{"compound": "Ga2Se2Te", "space_group": "R-3m", "system": "-0.5% biaxial strain in the (0001) plane", "method": "MGGAC", "electronic DOS in a window of about ±0.2 eV centered on the Fermi energy [states/eV per atom]": 0.221}